Calculated properties

hafnium germanate (HfGeO₄) (Cmmm) was studied in SevenNet-0 (machine-learned potential) (remark: without LO-TO splitting), where its top optical phonon equals 767 cm⁻¹.
InAlSb2 (R3m) was studied in PBEsol+D3 (remark: without LO-TO splitting), where its top optical phonon equals 318 cm⁻¹.
Within MACE-MPA-0+D3(BJ) (machine-learned potential), BiAsSTe₂ (R3m) (remark: without LO-TO splitting) is found to have a top optical phonon of 235 cm⁻¹.
Within WC, AuCuI₂ (gold copper iodide) (P3m1) (remark: without LO-TO splitting) is found to have a top optical phonon of 148 cm⁻¹.
Hg₅Se₄Te (Imm2) was studied in optB88-vdW (remark: without LO-TO splitting), where its top optical phonon equals 164 cm⁻¹.
PTaBr₈ (P2/m) was studied in PET-OMat-S+D3(BJ) (machine-learned potential) (remark: without LO-TO splitting), where its top optical phonon equals 258 cm⁻¹.
Within SevenNet-l3i5 (machine-learned potential), CsPbCl3 (R3m) (+0.5% biaxial strain in the (0001) plane) (remark: without LO-TO splitting) is found to have a top optical phonon of 112 cm⁻¹.
Within SevenNet-l3i5 (machine-learned potential), Rh₃Cu₃In₂ intermetallic (R3̄m) (remark: without LO-TO splitting) is found to have a top optical phonon of 186 cm⁻¹.